First-principles data

With DFT (r2SCAN), we obtain for Au_i (q = 0) in Ba2Au6Ge3 (space group P31m) (calculated in a cell of 33 atoms) a largest shift of a host atom of 0.187 Å. Calculations on Pd_i (q = 0) in Pd2AgSn (space group P4/mmm) (calculated in a cell of 32 atoms) with DFT (r2SCAN) yield a largest shift of a host atom of 0.506 Å. Calculations on v_O (q = 0) (site 7 of 8) in CaV4O8 (space group P1) (calculated in a cell of 26 atoms) with DFT (r2SCAN) (remark: doubtful: the cells may differ in a second way, such as a distortion that only some of them made, so their differences needn't come from the stated change) yield a largest shift of a host atom of 1.346 Å. With DFT (r2SCAN), we obtain for Al_i (q = 0) in La2Ir3CuAl4 (space group C222) (calculated in a cell of 30 atoms) a largest shift of a host atom of 1.870 Å. Calculations on Se_i (q = 0) in MgIn5Se8 (space group I-4m2) (calculated in a cell of 28 atoms) with DFT (r2SCAN) yield a largest shift of a host atom of 1.825 Å. With DFT (r2SCAN), we obtain for Zr_i (q = 0) in ZrIrIn5 (space group P4/mmm) (calculated in a cell of 28 atoms) a largest shift of a host atom of 0.480 Å. With DFT (r2SCAN), we obtain for Y_i (q = 0) in YCuSi (space group P63/mmc) (calculated in a cell of 24 atoms) a largest shift of a host atom of 1.065 Å. Calculations on V_Ga (q = 0) (9-fold site) in Mg4LaGa3 (space group P4/mmm) (calculated in a cell of 32 atoms) with DFT (r2SCAN) yield a largest shift of a host atom of 0.241 Å. With DFT (r2SCAN), we obtain for a neutral H interstitial in Sr2Mg5Si3 (space group P4mm) (30-atom cell) a largest shift of a host atom of 0.064 Å. Calculations on N_i (q = 0) in YRh5SnP2 (space group P4/mmm) (calculated in a cell of 36 atoms) with DFT (r2SCAN) yield a largest shift of a host atom of 0.377 Å. Calculations on In_i (q = 0) in MgAu6In (space group P-6m2) (calculated in a cell of 24 atoms) with DFT (r2SCAN) yield a largest shift of a host atom of 2.437 Å. With DFT (r2SCAN), we obtain for O_i (q = 0) in HfTi2C (space group Cmmm) (calculated in a cell of 36 atoms) a largest shift of a host atom of 0.146 Å.